Simulation summary

Within r²SCAN, Y3Mg3Ir2Pd (P-62m) is found to have a density of states at the Fermi level of 0.62 per eV per atom.
HfZnGe2 (P4/nmm) was studied in r²SCAN, where its density of states at the Fermi level equals 0.15 per eV per atom.
Ca2Ni4ZnAs3 (P-4m2) was studied in r²SCAN, where its density of states at the Fermi level equals 0.56 per eV per atom.
La2MnInSe5 (Cmc21) was studied in r2SCAN+rVV10, where its density of states at the Fermi level equals 0.040 per eV per atom.
ZrPd7Au4 (P-1) was studied in r²SCAN, where its density of states at the Fermi level equals 0.36 per eV per atom.
Ti3FePd12 (P4/mmm) was studied in r²SCAN, where its density of states at the Fermi level equals 0.13 per eV per atom.
Mo2Zn9Ga3 (P-3m1) was studied in r²SCAN, where its density of states at the Fermi level equals 0.24 per eV per atom.
NdMnGeH (P4/nmm) was studied in r²SCAN, where its density of states at the Fermi level equals 0.028 per eV per atom.
Within r²SCAN, PtInAl (Pnma) is found to have a density of states at the Fermi level of 0.34 per eV per atom.
Within r²SCAN, La4CoPt (C2/c) is found to have a density of states at the Fermi level of 0.74 per eV per atom.
cubic antiperovskite Ni3CuN was studied in r²SCAN, where its density of states at the Fermi level equals 0.65 per eV per atom.
Within r²SCAN, Ti3Ag2 (I4/mmm) is found to have a density of states at the Fermi level of 0.72 per eV per atom.
Within r²SCAN, Pt5AgSi (P4/mmm) is found to have a density of states at the Fermi level of 0.73 per eV per atom.
La5Rh2Sb (I4/mcm) was studied in r²SCAN, where its density of states at the Fermi level equals 0.72 per eV per atom.
MgNi11 (C2/m) was studied in r²SCAN, where its density of states at the Fermi level equals 0.96 per eV per atom.
Within r²SCAN, La4Ce3YN8 (R-3m) is found to have a density of states at the Fermi level of 0.53 per eV per atom.